## Fe2CsAs2 (space group I4/mmm), double counting: fixed, bands: r2scan, kelvin: 600
r2SCAN+DMFT at 600 K with a fixed double counting results
resistivity's change with a tenth of the assumed scattering rate: 18 %
paramagnet's electronic thermal conductivity at 600 K by DMFT: 4.3 W/(m K)

## Cu3MnMg2Sb3 (space group Imm2), double counting: following, bands: r2scan, kelvin: 600
r2SCAN+DMFT at 600 K with no U on the anions results
resistivity's change with a tenth of the assumed scattering rate: 87 %

## InCu2O4 (space group R-3m), double counting: following, bands: r2scan, kelvin: 600
r2SCAN+DMFT at 600 K results
resistivity's change with a tenth of the assumed scattering rate: 72 %

## Fe2ZnCuS4 (space group I-42m), double counting: fixed, bands: r2scan, kelvin: 600
r2SCAN+DMFT at 600 K with a fixed double counting results
resistivity's change with a tenth of the assumed scattering rate: 6 %
paramagnet's power factor at 600 K by DMFT: 0.0 μW/(cm K²)
paramagnet's electronic thermal conductivity at 600 K by DMFT: 3.8 W/(m K)

## Al2PdMn2B2 (space group Cmmm), double counting: fixed, bands: r2scan, kelvin: 600
r2SCAN+DMFT at 600 K with a fixed double counting results
resistivity's change with a tenth of the assumed scattering rate: 40 %
paramagnet's electronic thermal conductivity at 600 K by DMFT: 14.8 W/(m K)

## FeTe (space group P63/mmc), double counting: fixed, bands: r2scan, kelvin: 600
r2SCAN+DMFT at 600 K with a fixed double counting results
resistivity's change with a tenth of the assumed scattering rate: 19 %
paramagnet's electronic thermal conductivity at 600 K by DMFT: 9.2 W/(m K)

## CoSc2 (space group I4/mcm), double counting: fixed, bands: r2scan, kelvin: 600
r2SCAN+DMFT at 600 K with a fixed double counting results
resistivity's change with a tenth of the assumed scattering rate: 88 %

## CoPt2 (space group I41/amd)
r2SCAN+DMFT at 600 K with a fixed double counting results
resistivity's change with a tenth of the assumed scattering rate: 17 %
paramagnet's electronic thermal conductivity at 600 K by DMFT: 34.2 W/(m K)

## GaMnLu (space group Pnma), double counting: fixed, bands: r2scan, kelvin: 600
r2SCAN+DMFT at 600 K with a fixed double counting results
resistivity's change with a tenth of the assumed scattering rate: 1 %
paramagnet's power factor at 600 K by DMFT: 0.1 μW/(cm K²)
paramagnet's electronic thermal conductivity at 600 K by DMFT: 6.5 W/(m K)

## CrRh3 (space group P63/mmc), double counting: fixed, bands: r2scan, kelvin: 600
r2SCAN+DMFT at 600 K with a fixed double counting results
resistivity's change with a tenth of the assumed scattering rate: 67 %

## corundum-type V2O3, double counting: following, bands: r2scan, kelvin: 600
r2SCAN+DMFT at 600 K results
resistivity's change with a tenth of the assumed scattering rate: 6 %
paramagnet's electronic thermal conductivity at 600 K by DMFT: 3.5 W/(m K)

## Cr2Co4Ga7 (space group R-3m), double counting: fixed, bands: r2scan, kelvin: 600
r2SCAN+DMFT at 600 K with a fixed double counting results
resistivity's change with a tenth of the assumed scattering rate: 9 %
paramagnet's power factor at 600 K by DMFT: 2.4 μW/(cm K²)
paramagnet's electronic thermal conductivity at 600 K by DMFT: 9.1 W/(m K)

## CoMn2B (space group Pnma), double counting: fixed, bands: r2scan, kelvin: 600
r2SCAN+DMFT at 600 K with a fixed double counting results
resistivity's change with a tenth of the assumed scattering rate: 18 %
paramagnet's power factor at 600 K by DMFT: 0.0 μW/(cm K²)
paramagnet's electronic thermal conductivity at 600 K by DMFT: 12.3 W/(m K)

## CaDy3Mn4B16 (space group Pm), double counting: fixed, bands: r2scan, kelvin: 600
r2SCAN+DMFT at 600 K with a fixed double counting results
resistivity's change with a tenth of the assumed scattering rate: 40 %
paramagnet's electronic thermal conductivity at 600 K by DMFT: 4.9 W/(m K)

## Mo2CrBa2KO9 (space group P-3m1), double counting: following, bands: r2scan, kelvin: 600
r2SCAN+DMFT at 600 K results
resistivity's change with a tenth of the assumed scattering rate: 48 %

## Zn7Cr (space group Fm-3m), double counting: fixed, bands: r2scan, kelvin: 600
r2SCAN+DMFT at 600 K with a fixed double counting results
resistivity's change with a tenth of the assumed scattering rate: 37 %
paramagnet's electronic thermal conductivity at 600 K by DMFT: 17.2 W/(m K)

## FeSc3 (space group Cmcm), double counting: fixed, bands: r2scan, kelvin: 600
r2SCAN+DMFT at 600 K with a fixed double counting results
resistivity's change with a tenth of the assumed scattering rate: 86 %

## Mn3AsN (space group P-4m2), double counting: fixed, bands: r2scan, kelvin: 600
r2SCAN+DMFT at 600 K with a fixed double counting results
resistivity's change with a tenth of the assumed scattering rate: 2 %
paramagnet's power factor at 600 K by DMFT: 0.3 μW/(cm K²)
paramagnet's electronic thermal conductivity at 600 K by DMFT: 7.1 W/(m K)

## Pd3V (space group P63/mmc), double counting: fixed, bands: r2scan, kelvin: 600
r2SCAN+DMFT at 600 K with a fixed double counting results
resistivity's change with a tenth of the assumed scattering rate: 29 %
paramagnet's electronic thermal conductivity at 600 K by DMFT: 13.3 W/(m K)

## Ga5ZnFe2 (space group P42/m), double counting: fixed, bands: r2scan, kelvin: 600
r2SCAN+DMFT at 600 K with a fixed double counting results
resistivity's change with a tenth of the assumed scattering rate: 49 %

## MnNdB4 (space group Pbam), double counting: fixed, bands: r2scan, kelvin: 600
r2SCAN+DMFT at 600 K with a fixed double counting results
resistivity's change with a tenth of the assumed scattering rate: 40 %
paramagnet's electronic thermal conductivity at 600 K by DMFT: 6.2 W/(m K)

## L12-ordered Pt3Co, double counting: fixed, bands: r2scan, kelvin: 600
r2SCAN+DMFT at 600 K with a fixed double counting results
resistivity's change with a tenth of the assumed scattering rate: 57 %

## Fe8K5S10 (space group I4/m), double counting: following, bands: r2scan, kelvin: 600
r2SCAN+DMFT at 600 K results
resistivity's change with a tenth of the assumed scattering rate: 0.00 %
paramagnet's power factor at 600 K by DMFT: 0.5 μW/(cm K²)
paramagnet's electronic thermal conductivity at 600 K by DMFT: 1.0 W/(m K)

## Fe3Al2B2 (space group P2/m), double counting: fixed, bands: r2scan, kelvin: 600
r2SCAN+DMFT at 600 K with a fixed double counting results
resistivity's change with a tenth of the assumed scattering rate: 31 %
paramagnet's electronic thermal conductivity at 600 K by DMFT: 6.3 W/(m K)

## IrRu3Bi4O14 (space group R-3m), u: 6.2, j: 0.8, double counting: following, bands: r2scan, kelvin: 600
r2SCAN+DMFT at 600 K with U = 6.2 eV and J = 0.8 eV results
resistivity's change with a tenth of the assumed scattering rate: 9 %
paramagnet's electronic thermal conductivity at 600 K by DMFT: 2.9 W/(m K)

## Al4Mn3Ge2 (space group Fdd2), double counting: fixed, bands: r2scan, kelvin: 600
r2SCAN+DMFT at 600 K with a fixed double counting results
resistivity's change with a tenth of the assumed scattering rate: 31 %
paramagnet's electronic thermal conductivity at 600 K by DMFT: 1.8 W/(m K)

## BaSrV2O6 (space group P4/mmm), double counting: following, bands: r2scan, kelvin: 600
r2SCAN+DMFT at 600 K results
resistivity's change with a tenth of the assumed scattering rate: 70 %

## K2NiF4-type Ba2RuO4 (space group I4/mmm), double counting: following, bands: r2scan, kelvin: 600
r2SCAN+DMFT at 600 K results
resistivity's change with a tenth of the assumed scattering rate: 31 %
paramagnet's electronic thermal conductivity at 600 K by DMFT: 3.7 W/(m K)

## Al5FeMn4Si5 (space group I4mm), double counting: fixed, bands: r2scan, kelvin: 600
r2SCAN+DMFT at 600 K with a fixed double counting results
resistivity's change with a tenth of the assumed scattering rate: 32 %
paramagnet's electronic thermal conductivity at 600 K by DMFT: 1.1 W/(m K)

## CoLaN (space group P42/mmc), double counting: following, bands: r2scan, kelvin: 600
r2SCAN+DMFT at 600 K results
resistivity's change with a tenth of the assumed scattering rate: 64 %

## Mo2HfCrBa4O12 (space group R-3m), j: 0.3, double counting: following, bands: r2scan, kelvin: 600
r2SCAN+DMFT at 600 K with J = 0.3 eV results
resistivity's change with a tenth of the assumed scattering rate: 37 %
paramagnet's electronic thermal conductivity at 600 K by DMFT: 3.9 W/(m K)